Simulation summary

[DFT-r2SCAN] B20 RhGe (P213), (001) surface, 9.7 Å film (remark: doubtful: it includes the strain energy of another functional's geometry): surface energy σ = 1.20 J/m²
[DFT-PBEsol] rhombohedral CrTiC2 (R-3m), (11-20) face, 7.3 Å slab (remark: doubtful): surface energy σ = 3.14 J/m²
[revPBE] PtPdGeSi (Pmc21), (010) surface, 18.3 Å film (remark: doubtful: it includes the strain energy of another functional's geometry): surface energy σ = 1.22 J/m²
[SevenNet-0 (machine-learned potential)] tetragonal NbGaO4 (I-4m2), (100) face, 7.6 Å slab: surface energy σ = 0.45 J/m²
[DFT (LDA)] ZnGeN2 (P21/c), (010) surface, 12.7 Å film (remark: doubtful: it includes the strain energy of another functional's geometry): surface energy σ = 1.55 J/m²
[DFT (LDA)] monoclinic Al6Cu (C2/m), (100) face, 5.6 Å slab (remark: doubtful: it includes the strain energy of another functional's geometry): surface energy σ = 1.12 J/m²
[Buckingham (force field)] hexagonal TiO2 (P6_222), (10-11) face, 3.9 Å slab: surface energy σ = 0.64 J/m² [experimental value: TiO2 (rutile, P42/mnm): mean surface energy 2.2 J/m² (surface enthalpy)]
[MACE-MPA-0 (machine-learned potential)] MnP-type PtSi, (010) face, 7.2 Å slab: surface energy σ = 1.46 J/m²
[DFT-PBEsol] B2 AlCo, (110) face, 10.0 Å slab: surface energy σ = 2.42 J/m²
[MACE-MPA-0 (machine-learned potential)] NbFeCoSi (F-43m), (110) surface, 6.2 Å film: surface energy σ = 1.76 J/m²
[DFT-PBE] IrO2 (P42/mnm), (001) surface, 6.3 Å film (remark: doubtful: it includes the strain energy of another functional's geometry): surface energy σ = 2.25 J/m²
[DFT-PBE] monoclinic WZrN2O2 (Pc), (010) face, 15.3 Å slab: surface energy σ = 0.32 J/m²
[DFT (LDA)] beta-Ga2O3, (100) face, 6.1 Å slab (remark: doubtful: it includes the strain energy of another functional's geometry): surface energy σ = 0.78 J/m²
[PET-OMat-S (machine-learned potential)] tetragonal ordered Sc0.6In0.2Al0.2N (I4mm), (110) face, 8.8 Å slab: surface energy σ = 0.87 J/m²
[MACE-MPA-0+D3(BJ) (machine-learned potential)] rock-salt MgSe, (001) face, 10.9 Å slab: surface energy σ = 0.57 J/m²
[rev-vdW-DF2] tetragonal PtK3O2 (P4_2/mnm), (100) face, 9.4 Å slab (remark: doubtful: it includes the strain energy of another functional's geometry): surface energy σ = 0.58 J/m²
[DFT-PBE] 2H-AlN, (11-20) face, 6.3 Å slab: surface energy σ = 2.18 J/m²
[DFT-PBEsol] orthorhombic Zn3S2Se (Imm2), (010) face, 5.8 Å slab: surface energy σ = 0.56 J/m²
[DFT-PBE] orthorhombic MoTaZr (Cmmm), (010) face, 20.8 Å slab: surface energy σ = 1.78 J/m²
[DFT-PBEsol] rhombohedral Ca2N (R-3m), (11-20) face, 7.1 Å slab: surface energy σ = 0.84 J/m²
[DFT-PBE] monoclinic CrPAs (C2/m), (100) face, 3.6 Å slab (remark: doubtful: it includes the strain energy of another functional's geometry): surface energy σ = 1.17 J/m²
[DFT-PBEsol] hexagonal Tl2Ba (P6_3/mmc), (10-10) face, 13.6 Å slab: surface energy σ = 0.84 J/m²
[revPBE] rutile VO2 (P4_2/mnm), (001) face, 6.8 Å slab (remark: doubtful: it includes the strain energy of another functional's geometry): surface energy σ = 0.98 J/m²
[RPBE] CsCl-type RuSi (Pm-3m), (110) surface, 12.4 Å film (remark: doubtful: it includes the strain energy of another functional's geometry): surface energy σ = 1.31 J/m²
[DFT-PBEsol] PdSe2 (Pa-3), (010) surface, 6.3 Å film: surface energy σ = 0.33 J/m²
[PBE+D3(BJ)] CsCl-type CsH (Pm-3m), (110) face, 21.8 Å slab (remark: doubtful: it includes the strain energy of another functional's geometry): surface energy σ = 0.25 J/m²
[DFT (LDA)] orthorhombic CoFe3 (Pmma), (100) face, 4.0 Å slab (remark: doubtful: it includes the strain energy of another functional's geometry): surface energy σ = 3.24 J/m²
[WC] rhombohedral PbBaH6 (R-3m), (11-20) face, 3.6 Å slab (remark: doubtful: it includes the strain energy of another functional's geometry): surface energy σ = 0.32 J/m²
[DFT-PBEsol] monoclinic Sn2Ni3Sb2 (C2/m), (001) face, 5.1 Å slab: surface energy σ = 0.80 J/m²
[MACE-MPA-0 (machine-learned potential)] δ-TiN, (001) face, 8.4 Å slab: surface energy σ = 1.22 J/m²
[PET-MAD-S 1.6 (machine-learned potential)] MoPt2-type Pt2V (Immm), (001) face, 4.2 Å slab: surface energy σ = 2.23 J/m²
[DFT-r2SCAN] monoclinic MoFeSi2 (P2_1), (001) face, 4.7 Å slab (remark: doubtful: it includes the strain energy of another functional's geometry): surface energy σ = 2.23 J/m²